Computed values

HSE06 on r2SCAN+rVV10 geometries predicts that O-deficient orthorhombic Pca2_1 Hf0.5Zr0.5O2 with uncompensated vacancies on 3.12% of the O sites (on a (111) polar-phase template at +2% epitaxial strain, in its own energetically favored orientation, one Hf16Zr16O62 quasirandom configuration) (remark: not checked against measurements) has a film energy relative to the polar orthorhombic phase (Pca2_1) film of 0.0 meV per formula unit.
r2SCAN+rVV10 predicts that charge-compensated Gd-doped tetragonal HfO2 (P42/nmc) with Gd on 6.25% of cation sites and vacancies on 1.56% of O sites (on a (001) polar-phase template at 0% epitaxial strain, in its own energetically favored orientation, one Hf30Gd2O63 quasirandom configuration) (remark: this method missed its lab check; the tetragonal cell is distorted, and is tetragonal only on average) has a film energy relative to the polar orthorhombic phase (Pca2_1) film of 40.0 meV per formula unit.
DFT-PBEsol predicts that polar o-Hf0.5Zr0.5O2 with 3.12% of the cations replaced by Be and 1.56% of the O sites left vacant as compensation (on a (111) polar-phase template at +2% epitaxial strain, in its own energetically favored orientation, one Zr16Hf15BeO63 quasirandom configuration) (remark: not checked against measurements) has a film energy relative to the polar orthorhombic phase (Pca2_1) film of 0.0 meV per formula unit.
DFT-PBEsol gives polar orthorhombic (Pca21) HfO2 with Er on 6.25% of the cation sites and compensating vacancies on 1.56% of the O sites (clamped to the polar phase's (001) plane at +2% biaxial strain, in its own lowest orientation, one quasi-random Hf30Er2O63 cell) (remark: not checked against measurements) a film energy relative to the polar orthorhombic phase (Pca2_1) film of -14.4 meV per formula unit.
r2SCAN+rVV10 predicts that P42/nmc tetragonal Hf0.5Zr0.5O2 containing 6.25% tin on the metal sites (on a (111) polar-phase template at -2% epitaxial strain, in its own energetically favored orientation, one Hf15Zr15Sn2O64 quasirandom configuration) (remark: this method missed its lab check; the tetragonal cell is distorted, and is tetragonal only on average) has a film energy relative to the polar orthorhombic phase (Pca2_1) film of 21.7 meV per formula unit.
DFT (LDA) predicts that antipolar orthorhombic (Pbca) ZrO2 (clamped to the polar phase's (101) plane at +3% biaxial strain, in its own lowest orientation) (remark: not checked against measurements) has a film energy relative to the polar orthorhombic phase (Pca2_1) film of -10.2 meV per formula unit.
DFT-PBEsol predicts that antipolar orthorhombic (Pbca) HfO2 doped with 6.25 cat.% In, charge-compensated by oxygen vacancies on 1.56% of the O sites (on a (001) polar-phase template at -2% epitaxial strain, in its own energetically favored orientation, one Hf30In2O63 quasirandom configuration) (remark: not checked against measurements) has a film energy relative to the polar orthorhombic phase (Pca2_1) film of -39.7 meV per formula unit.
HSE06 on r2SCAN+rVV10 geometries gives tin-doped o-HfO2 (Pbcn), dopant content 6.25% of cation sites (on a (001) polar-phase template at +2% epitaxial strain, in its own energetically favored orientation, one Hf30Sn2O64 quasirandom configuration) (remark: not checked against measurements) a film energy relative to the polar orthorhombic phase (Pca2_1) film of 33.4 meV per formula unit.
HSE06 on r2SCAN+rVV10 geometries predicts that polar o-ZrO2 with 6.25% of the cations replaced by Nd and 1.56% of the O sites left vacant as compensation (on a (111) polar-phase template at +2% epitaxial strain, in its own energetically favored orientation, one Zr30Nd2O63 quasirandom configuration) (remark: not checked against measurements) has a film energy relative to the polar orthorhombic phase (Pca2_1) film of 0.0 meV per formula unit.
DFT-r2SCAN predicts that polar orthorhombic (Pca21) Hf0.5Zr0.5O2 with Y on 12.5% of the cation sites and compensating vacancies on 3.12% of the O sites (clamped to the polar phase's (111) plane at +2% biaxial strain, in its own lowest orientation, one quasi-random Hf14Zr14Y4O62 cell) (remark: not checked against measurements; the polar phase is strongly distorted; the best-oriented polar phase is strongly distorted) has a film energy relative to the polar orthorhombic phase (Pca2_1) film of 0.0 meV per formula unit.
DFT (LDA) predicts that polar orthorhombic (Pca21) ZrO2 with Zn on 3.12% of the cation sites and compensating vacancies on 1.56% of the O sites (clamped to the polar phase's (001) plane at 0% biaxial strain, in its own lowest orientation, one quasi-random Zr31ZnO63 cell) (remark: not checked against measurements) has a film energy relative to the polar orthorhombic phase (Pca2_1) film of 0.0 meV per formula unit.
DFT-PBEsol gives charge-compensated Ba-doped tetragonal Hf0.5Zr0.5O2 (P42/nmc) with Ba on 3.12% of cation sites and vacancies on 1.56% of O sites (on a (111) polar-phase template at +2% epitaxial strain, in its own energetically favored orientation, one Zr16Hf15BaO63 quasirandom configuration) (remark: the same calculation in r2SCAN+rVV10 missed its lab check; the tetragonal cell is distorted, and is tetragonal only on average) a film energy relative to the polar orthorhombic phase (Pca2_1) film of 31.8 meV per formula unit.
r2SCAN+rVV10 predicts that polar orthorhombic (Pca21) Hf0.5Zr0.5O2 with Al on 12.5% of the cation sites and compensating vacancies on 3.12% of the O sites (clamped to the polar phase's (001) plane at 0% biaxial strain, in its own lowest orientation, one quasi-random Hf14Zr14Al4O62 cell) (remark: not checked against measurements; a more distorted form of the stress-free polar phase is lower; the best-oriented polar phase is strongly distorted) has a film energy relative to the polar orthorhombic phase (Pca2_1) film of 0.0 meV per formula unit.
DFT-r2SCAN predicts that antipolar orthorhombic (Pbca) ZrO2 doped with 3.12 cat.% Be, charge-compensated by oxygen vacancies on 1.56% of the O sites (on a (001) polar-phase template at 0% epitaxial strain, in its own energetically favored orientation, one Zr31BeO63 quasirandom configuration) (remark: not checked against measurements) has a film energy relative to the polar orthorhombic phase (Pca2_1) film of -6.5 meV per formula unit.
DFT (LDA) gives charge-compensated La-doped tetragonal HfO2 (P42/nmc) with La on 6.25% of cation sites and vacancies on 1.56% of O sites (on a (001) polar-phase template at 0% epitaxial strain, in its own energetically favored orientation, one Hf30La2O63 quasirandom configuration) (remark: the same calculation in r2SCAN+rVV10 missed its lab check; the tetragonal cell is distorted, and is tetragonal only on average) a film energy relative to the polar orthorhombic phase (Pca2_1) film of 45.7 meV per formula unit.
DFT-r2SCAN predicts that polar o-ZrO2 with 12.5% of the cations replaced by La and 3.12% of the O sites left vacant as compensation (on a (001) polar-phase template at +2% epitaxial strain, in its own energetically favored orientation, one Zr28La4O62 quasirandom configuration) (remark: not checked against measurements; the polar phase is strongly distorted; the best-oriented polar phase is strongly distorted) has a film energy relative to the polar orthorhombic phase (Pca2_1) film of -15.8 meV per formula unit.